With WC, we obtain for Pt substituting for Nb in Sr2AlNbO6 (Fm-3m) (1 in 4) a calculated largest gap near E_F of 2.446 eV and a calculated energy separation between the highest filled and lowest empty states of 0.000 eV.
With DFT (PBEsol), we obtain for a neutral Ta vacancy in TaCo2B4 (Immm) (35-atom cell) a density of states within about 0.4 eV of the Fermi energy of 0.472 states/eV per atom.
Calculations on a (100) slab of orthorhombic lanthanum titanium trioxide (8.4 Å thick film) with optPBE-vdW (remark: doubtful: it includes the strain energy of another functional's geometry) yield a specific surface energy of 1.31 J/m^2.
With hybrid DFT (HSE06), we obtain for Mg-site Cu in CaMgO8S2 (P-3m1) (1 out of 6) a calculated largest gap near E_F of 4.341 eV, a calculated energy separation between the highest filled and lowest empty states of 3.371 eV, a net spin magnetisation per cell of 1 μB and a largest atomic spin magnetic moment of 0.861 μB.
Calculations on AgAl3Cu2In (Amm2) with DFT (r2SCAN) (remark: doubtful: the cell and its end members may not have kept one structure) yield a mixing energy relative to AgCu2Al4 and AgCu2In4 in the I4mm structure of 51.03 meV/atom.
With AM05, we obtain for BrSbSr2 (I4_1/amd) a calculated VBM–CBM gap of 1.03 eV.
Calculations on a (110) slab of Ga2YZn4 (Cmmm) (7.7 Å thick film) with DFT-LDA yield a workfunction of 4.32 eV.
With rVV10, we obtain for a sheet of BiSb5SeTe8 (Cm) (1L nanosheet) an electron effective mass m* of 0.10 m0.
Calculations on Nb-site W in BNb2Ru6 (Fm-3m) (1 out of 8) with r2SCAN+SOC yield a substitution energy of 0.90 eV.
With DFT (r2SCAN), we obtain for Si substituting for Ga (site 3 of 6) in Ga3N2As (P3m1) (1 in 18) a density of states within about 0.4 eV of the Fermi energy of 0.138 states/eV per atom.
Calculations on Sn-site vanadium in a sheet of Hf2Se6Sn (1 out of 4) with hybrid DFT (HSE06) yield a substitution energy of -1.56 eV.
Calculations on a neutral vacancy on the Zn sublattice in TiZn4Zr (F-43m) (24-atom simulation cell) with hybrid DFT (HSE06) (remark: doubtful) yield a net spin magnetisation per cell of 10.82 μB.
Calculations on the (10-11) surface of Cu3Si2 (R-3m) (9.3 Å film) with DFT (r2SCAN) yield a workfunction of 4.60 eV.
With DFT (r2SCAN), we obtain for As3Ga4P (Cm) a unit-cell parameter a of 26.02 Å, a lattice constant b of 3.969 Å and a cell parameter along the c axis of 6.872 Å.
Calculations on a (100) slab of CoPRh (P4/nmm) (3.5 Å thick film) with r2SCAN+SOC yield a calculated VBM–CBM gap of 0.00 eV.
With DFT (PBEsol), we obtain for AsBa2In2P3Sr (Cm) a mixing energy relative to Ba2SrIn2As4 and Ba2SrIn2P4 in the C2/m structure of 4.682 meV/atom.
With hybrid DFT (HSE06), we obtain for a (010) slab of AsLiSr (Pnma) (4.5 Å thick film) a specific surface energy of 0.75 J/m^2.
Calculations on a neutral As interstitial in La2Pd4GeAs3 (P-4m2) (30-atom cell, from the pure elements) with DFT (r2SCAN) yield a defect formation energy of 2.42 eV.
Calculations on Si-site Ge (4-fold site) in InLa2Pt4Si3 (C222) (1 out of 9) with DFT (r2SCAN) yield a unit-cell parameter a of 6.124 Å, a lattice constant b of 6.171 Å, a cell parameter along the c axis of 10.28 Å, a mean dopant–neighbour distance over the 4 closest atoms of 2.741 Å and a relative change in volume per atom of 0.504 %.
With PET-OMat-S (machine-learned potential), we obtain for AuInSe3Sn (Cmcm) a lowest zone-centre optic mode frequency (negative when imaginary) of 13.11 cm-1.
Calculations on Al2Ni5Pd6Pt3 (C2) with DFT (PBEsol) yield a calculated VBM–CBM gap of 0.00 eV.
Calculations on Ag-site Pb in silver(I) tricyanomethanide (Ima2) (1 out of 4) with LC-ωPBE (remark: doubtful) yield a calculated largest gap near E_F of 6.056 eV.
With r2SCAN+rVV10, we obtain for O-site C (site 1 of 4) in BaNb7O9 (P4/mmm) (1 out of 18) a substitution energy of 6.03 eV.
With DFT (r2SCAN), we obtain for a (100) slab of MnSi2VY (I-4m2) (5.7 Å thick film) (remark: doubtful) a density of states within about 0.2 eV of the Fermi energy of 0.636 states/eV per atom, a DOS spin polarization near E_F of 11.79 % and a largest atomic spin magnetic moment of 3.670 μB.
With r2SCAN+rVV10, we obtain for Mo2Se2TaTe4 (P3m1) a density of states within about 0.4 eV of the Fermi energy of 0.457 states/eV per atom.
With DFT (PBEsol), we obtain for Cd-site Ga in AsBiCd2Cs2 (P4mm) (1 out of 8) a density of states within about 0.4 eV of the Fermi energy of 0.112 states/eV per atom.
Calculations on a (11-20) slab of MgPb2SSe2 (P3m1) (4.1 Å thick film) with sX-LDA yield a calculated minimum vertical band gap of 2.737 eV.
With MACE-MPA-0 (machine-learned potential), we obtain for LaZnSi (I-4m2) (remark: without LO-TO splitting) a highest phonon wavenumber at q = 0 (without LO–TO splitting) of 388 cm-1.
Calculations on MnSe4Sn (P-1) with DFT-LDA yield a magnetic moment per atom of 0.48 μ_B/atom.
With r2SCAN+D4, we obtain for Se-site P in Ga2Se2Te (I4_1md) (1 out of 12) (remark: doubtful: it includes the strain energy of another functional's geometry) a substitution energy of 1.80 eV.
With DFT (PBEsol), we obtain for GaIr2Ti (I4/mmm) a bulk modulus K of 255 GPa.
With DFT (r2SCAN), we obtain for a neutral Ge vacancy in Ca2Ir2GeSi (P4mm) (24-atom cell, from the pure elements) a defect formation energy of 2.77 eV.